Calculated properties

compound; symmetry; system; functional; remark; result
L12-ordered CoNi₃; -; -; r²SCAN; -; "mass per unit volume 9.160 g cm⁻³; mean nearest-neighbour (NN) spacing 2.470 Å; cell parameter a 3.493 Å; average nearest-neighbor distance at the 12-coordinate Ni site 2.470 Å"
Co₆IrMo; #123; -; SevenNet-0 (machine-learned potential); without LO-TO splitting; highest phonon wavenumber at q = 0 (without LO–TO splitting) 269 cm^-1
ordered Cs₀.₅K₂.₅As; #156; -; r²SCAN; -; electron band mass 0.16 mₑ
lanthanum tantalate; #88; under an applied pressure of 20 GPa; MS-PBEl; -; calculated min. direct gap 4.878 eV